Computed values

A15 Nb3Ge (space group Pm-3n), +2% biaxial strain in the (110) plane by PET-OMat-S (machine-learned potential) → strain-induced change in total energy 9.668 meV atom⁻¹, ⟨σ∥⟩ (tension positive) 4.297 GPa
Mg2Pt3O8 (space group R-3m), +2% biaxial strain in the (10-10) plane by MACE-MPA-0 (machine-learned potential) → strain-induced change in total energy 6.151 meV atom⁻¹, ⟨σ∥⟩ (tension positive) 4.019 GPa
zincblende gallium arsenide (space group F-43m), +1.5% biaxial strain in (110), no Poisson relaxation by GFN1-xTB (tight binding) → strain-induced change in total energy 4.301 meV atom⁻¹, ⟨σ∥⟩ (tension positive) 1.856 GPa
ordered ZnS0.5Se0.5 (space group P-4m2), (001) in-plane biaxial strain of +1% by PET-OMat-S (machine-learned potential) → strain-induced change in total energy 1.129 meV atom⁻¹, ⟨σ∥⟩ (tension positive) 0.824 GPa
MgHgZnTe3 (space group P3m1), -3% biaxial strain in the (0001) plane by MACE-MPA-0 (machine-learned potential) → strain-induced change in total energy 15.14 meV atom⁻¹, ⟨σ∥⟩ (tension positive) -2.491 GPa
cesium hexaiodostannate (Cs2SnI6) (space group Fm-3m), uniaxially strained by -0.75% along [111] by PBE → strain-induced change in total energy 0.105 meV atom⁻¹, uniaxial stress σ (positive in tension) -0.086 GPa
Mo2Sn3S10 (space group C2/m), uniaxially strained by +2.4% along [010] by rev-vdW-DF2 → strain-induced change in total energy 4.070 meV atom⁻¹, uniaxial stress σ (positive in tension) 2.642 GPa
cubic indium arsenide (space group F-43m), +2% strain along the [001] axis, no transverse cell relaxation by GFN1-xTB (tight binding) → strain-induced change in total energy 2.206 meV atom⁻¹, uniaxial stress σ (positive in tension) 1.252 GPa
Ta2W (space group Fmmm), +1.5% uniaxial strain along [100] by EAM (force field) → strain-induced change in total energy 2.188 meV atom⁻¹, uniaxial stress σ (positive in tension) 2.722 GPa
ordered PtIn1.5Al0.5 (space group Cmmm), (001) in-plane biaxial strain of -1.5% by PBEsol (remark: doubtful) → strain-induced change in total energy 4.605 meV atom⁻¹
Ga2SeS (space group P63mc), -1% uniaxial strain along [1-100] by SevenNet-l3i5+D3(BJ) (machine-learned potential) → strain-induced change in total energy 0.525 meV atom⁻¹, uniaxial stress σ (positive in tension) -0.735 GPa
B2 NiAl (space group Pm-3m), -2% uniaxial strain along [110] by EAM (force field) → strain-induced change in total energy 2.250 meV atom⁻¹, uniaxial stress σ (positive in tension) -3.127 GPa
Mg2SnGeO6 (space group R3), shear strain of +2.25% between the [0001] and [11-20] directions by rigid-ion Morse (force field) → strain-induced change in total energy 0.967 meV atom⁻¹, shearing stress 1.285 GPa
lithium tantalate (LiTaO3) (space group R-3c), uniaxially strained by -1% along [0001] by PBEsol → strain-induced change in total energy 0.713 meV atom⁻¹, uniaxial stress σ (positive in tension) -2.235 GPa
Bi3SbTe6 (space group Pm), +2.4% strain along the [100] axis, no transverse cell relaxation by GFN1-xTB (tight binding) → strain-induced change in total energy 4.132 meV atom⁻¹, uniaxial stress σ (positive in tension) 1.661 GPa
Tl3ClBr2 (space group P-6m2), (0001) in-plane biaxial strain of -2.4% by PET-MAD-S 1.6 (machine-learned potential) → strain-induced change in total energy 3.158 meV atom⁻¹, ⟨σ∥⟩ (tension positive) -0.583 GPa
2H-silicon carbide, +3% biaxial strain in (0001), no Poisson relaxation by GFN1-xTB (tight binding) → strain-induced change in total energy 30.82 meV atom⁻¹, ⟨σ∥⟩ (tension positive) 13.65 GPa
Zn3S2Se (space group P3m1), -3% biaxial strain in the (0001) plane by PBE+D3(BJ) → strain-induced change in total energy 15.69 meV atom⁻¹, ⟨σ∥⟩ (tension positive) -4.209 GPa
Ag3Cu2NiSn2 (space group Pm), (001) in-plane biaxial strain of -1.5% by PET-OMat-S (machine-learned potential) → strain-induced change in total energy 2.534 meV atom⁻¹, ⟨σ∥⟩ (tension positive) -1.593 GPa
ordered HgS0.5Te0.5 (space group P-4m2), uniaxially strained by +1% along [001] by PBEsol → strain-induced change in total energy 0.210 meV atom⁻¹, uniaxial stress σ (positive in tension) 0.241 GPa
Ba2CaTi3O9 (space group Cmmm), +3.6% shear strain between [001] and [100] by MACE-MPA-0+D3(BJ) (machine-learned potential) → strain-induced change in total energy 5.784 meV atom⁻¹, shearing stress 4.143 GPa
ordered Ge0.25Si0.75O2 (space group C2/m), +2% biaxial strain in (010), no Poisson relaxation by r²SCAN (remark: doubtful) → strain-induced change in total energy 10.87 meV atom⁻¹
ordered Ge0.5Si0.5O2 (space group Cmmm), +1.6% biaxial strain in (001), no Poisson relaxation by PBE → strain-induced change in total energy 5.897 meV atom⁻¹, ⟨σ∥⟩ (tension positive) 6.796 GPa
HfZrTi2O8 (space group C222), uniaxially strained by +1.6% along [001] by PBEsol → strain-induced change in total energy 1.337 meV atom⁻¹, uniaxial stress σ (positive in tension) 2.250 GPa